DD-PBE0 on HSE06 geometries run on monoclinic HfO2, defect pair of a substitutional lutetium impurity at the hafnium site and a substitutional fluorine impurity at the oxygen site, charge -1, spin 1/2, on the O site with 3 Hf at a mean 2.08 Å, about C1 symmetry, nucleus: Hf with 7 O at 2.04 to 2.26 Å, 5.65 Å from the atom with the most spin (remark: hardly checked against measurements for such a metal; the orbital term is left out, and may be large; the isotropic part lacks core polarization) finished: isotropic hyperfine coupling constant of ¹⁷⁷Hf = 18.1 MHz, axial part (A∥ − A_iso)/2 of the ¹⁷⁷Hf hyperfine tensor = -0.45 MHz